DFT results

We ran GGA-PBEsol on bromine incorporated on the iodine sublattice in KICl₂ (R3̄m) (1 in 7) and found that its ΔE_sub is 0.24 eV.
We ran HSE on a (112̄0) slab of CrTiSiN (R3m) (7.2 Å film) (remark: doubtful: this k-mesh is coarse for a metal) and found that its work function Φ is 3.51 eV.
When Ba₄Rh₂AgAuN₂ (I4/mmm) is calculated with LAK, the density of states N(E) averaged over approximately EF ± 0.4 eV is 0.419 states/eV per atom and the mixing energy relative to Ba₂RhAgN and Ba₂RhAuN in the P4/mmm structure is 0.402 meV/atom.
We ran LDA on a (110) slab of orthorhombic RuB₂ (9.7 Å film) and found that its work function Φ is 5.54 eV.
We ran LDA on GeSiC₃ (Imm2) (remark: doubtful: the average over energy may be far from the value at the Fermi level itself, and can even change the other way) and found that its density of states N(E) averaged over approximately EF ± 0.4 eV is 0.093 states/eV per atom.
We ran GGA-PBEsol on a neutral vacancy on the oxygen sublattice (next to 1 Ta and 1 Ti) in Sr₃Ta₂TiO₉ (P3̄m1) (30-atom cell, from the pure elements) and found that its formation energy is 6.50 eV.
When a (112̄0) slab of Ti₄SnC₂P (P6̄m2) (4.7 Å film) is calculated with GGA-PBEsol, the computed bandgap energy is 0.00 eV.
We ran HSEsol on a (100) slab of Co₃Pt (I4/mmm) (9.0 Å film) (remark: doubtful: the cells may be in different spin or electronic states, so their differences needn't come from the stated change) and found that its magnetic moment is 1.64 μB per atom.
When Mg3Hg2SeTe4 (Cm) is calculated with HSE, the average volume per atom is 32.9 Å^3/atom.
We ran vdW-DF2 on HfTaSe₃Te (P3m1) and found that its density of states N(E) averaged over approximately EF ± 0.4 eV is 0.386 states/eV per atom.
When a (010) slab of YMoN₃ (P2₁/m) (3.6 Å film) is calculated with HSE, the computed lowest direct band-gap energy E_dir is 2.568 eV.
We ran HSE on a neutral vacancy on the zirconium sublattice in Zr₂Ta₂WC₅ (C2/m) (30-atom cell) and found that its density of states N(E) averaged over approximately EF ± 0.4 eV is 0.212 states/eV per atom.